DFT results

formula & system & functional & remark & energy change on moving the defect from bulk CoSi to the boundary (negative if energetically favourable) [eV] \\
\hline
diffusion of the interstitial O along the coincidence interface of B20 CoSi(001) with Ti-terminated TiN(111) & matched at 6:15 surface cells, rotated by 0°, TiN strained by 1.5% and -2.4% & RPBE & the same calculation in r2SCAN missed its lab check; an idealized interface; not relaxed in its magnetic state; the interface was relaxed in a higher electronic state & -3.76 \\